{"compound": "KLa₂NbO₆", "space_group": "C2/m", "system": "+1% biaxial strain in the (001) plane", "method": "HSEsol", "volume [Å3/atom]": 16}
{"compound": "Ag3Zn", "space_group": "I4/mmm", "method": "LDA (VWN)", "density of electronic states g(E) within roughly 0.2 eV on either side of the Fermi level [states/eV per atom]": 0.277, "average Fermi velocity [10⁵ m/s]": 13.16}
{"compound": "KCaBr₃ (potassium calcium bromide)", "space_group": "Cmcm", "system": "-2.25% biaxial strain in the (001) plane", "method": "DFT-PBEsol", "softest optical mode frequency at q = 0 (negative if unstable) [1/cm]": 41.06}
{"compound": "AgIrCuAl3", "space_group": "P2/m", "method": "DFT-r2SCAN", "density of electronic states g(E) within roughly 0.2 eV on either side of the Fermi level [states/eV per atom]": 0.351, "ħω_p (directional average) [eV]": 6.005, "bulk resistivity × MFP, directional mean [10⁻¹⁶ Ω m²]": 12.31}